two-atom system of uncharged V and Cs in free space, ΔE = E_pair − ΣE_atom, lowest electronic state identified by scalar-relativistic CCSD(T) (remark: not checked against measurements; less sure, as one determinant describes the pair poorly) -> interatomic potential at 1.5 Å 25.37 eV, interatomic potential at 1.6 Å 17.25 eV, interatomic potential at 2.2 Å 1.630 eV, interatomic potential at 2.4 Å 0.641 eV, interatomic potential at 2.6 Å 0.046 eV, interatomic potential at 2.8 Å -0.298 eV
an isolated pair of neutral Rh and La atoms, lowest electronic state found, relative to the separate atoms by scalar-relativistic r²SCAN (remark: not checked against measurements; r2SCAN's free La atom has a configuration that isn't the lowest in CCSD(T)) -> interatomic potential at 1.1 Å 152.6 eV, interatomic potential at 1.2 Å 90.93 eV, interatomic potential at 1.3 Å 53.14 eV, interatomic potential at 1.4 Å 29.74 eV, interatomic potential at 1.5 Å 15.12 eV, interatomic potential at 1.6 Å 5.990 eV